First-principles data

gaseous Ru(cod)(CO)2 (name: dicarbonyl(1,5-cyclooctadiene)ruthenium) was studied in G0W0@ωB97X-D3(BJ)//ωB97X-D3(BJ) (remark: not checked against measurements), where its ionisation energy of occupied level 19, counted from the highest, degenerate levels grouped equals 16.7 eV, its ionisation energy of occupied level 20, counted from the highest, degenerate levels grouped equals 17.4 eV, its ionisation energy of occupied level 21, counted from the highest, degenerate levels grouped equals 18.0 eV, its ionisation energy of occupied level 22, counted from the highest, degenerate levels grouped equals 18.3 eV, its ionisation energy of occupied level 23, counted from the highest, degenerate levels grouped equals 19.7 eV and its ionisation energy of occupied level 24, counted from the highest, degenerate levels grouped equals 21.7 eV.